When C₈H₁₄O₄ (No. 1) (pressurized to 1 GPa) is calculated with r2SCAN+D3(BJ) (remark: doubtful), the effective mass of electrons is 5.91 m₀.
When V₃Si₂C₂N₃ (No. 160) is calculated with N12, the magnetization M is 0.06 μ_B/atom.
When FrKNaBi (No. 164) (at the lattice parameters of FrKNaSb) is calculated with HSE06 hybrid DFT, the elastic stiffness constant C33 is 8.96 GPa, the elastic stiffness constant C44 is 7.07 GPa, the Poisson's ratio νH in the Hill approximation is 0.229, the polycrystalline longitudinal sound velocity is 2.077 km/s, the isotropic aggregate VS is 1.232 km/s and the Debye temperature from elastic constants is 114.7 K.
When SrCu₂Se₄ (No. 88) is calculated with r2SCAN meta-GGA, the a-axis lattice constant is 7.728 Å, the unit-cell edge length c is 11.47 Å, the D_calc is 5.145 g/cm3, the average distance from each atom to its closest neighbor is 2.455 Å, the shortest Se–X distance (X in the first shell) is 2.338 Å and the largest Se–ligand distance in the first coordination shell is 2.410 Å.
When MgNbFeAl (F-43m) is calculated with DFT-LDA, the effective mass of electrons is 0.32 m₀.
We ran r2SCAN+rVV10 on MoTiTe₄ (No. 10) (at the lattice parameters of HfTiTe₄) and found that its average distance from each atom to its closest neighbor is 2.794 Å and its average distance from the Mo site to its 6 nearest neighbors is 2.801 Å.
When MgLa₂HfO₆ (No. 148) is calculated with GW (G0W0@HSE06), the calculated band gap is 7.05 eV.
We ran SOGGA on Mn3Co4Sn (P4/mmm) and found that its ΔHf is -0.02 eV per atom.
We ran r2SCAN meta-GGA on Al₃Te₂ (No. 166) and found that its incompressibility is 51 GPa.
We ran MS1 on ZrNi₂Si₂ (No. 139) and found that its calculated band gap is 0.00 eV.
When NbMoS₄ (No. 160) is calculated with optB88-vdW (remark: doubtful: it includes the strain energy of another functional's geometry), the ΔHf is -1.22 eV per atom.
We ran r2SCAN+rVV10 on In4Al2N3Sb3 (P3m1) (at 1.5 GPa) and found that its atomic volume is 20.0 A^3/atom.
We ran r2SCAN meta-GGA on SrTiIrGa (No. 216) and found that its ΔHf is -0.18 eV per atom.
When Fe₄NiGa₂ (No. 166) ((0001) biaxial strain, ε = -1.5%) is calculated with optB88-vdW, the D(E) averaged from about 0.2 eV below to about 0.2 eV above EF is 0.428 states/eV per atom, the near-EF spin polarization is 14.88 % and the max. atomic spin moment ms is 2.159 μ_B.
We ran GGA-PBEsol on Co₆SiSb (No. 123) and found that its ΔHf is -0.14 eV per atom.
We ran rigid-ion Morse (force field) on rock-salt SrO (Fm-3m) (+3% biaxial strain in the (110) plane) and found that its E(ε) − E(0) is 12.51 meV per atom and its average in-plane normal stress (+ tensile, − compressive) is 3.777 GPa.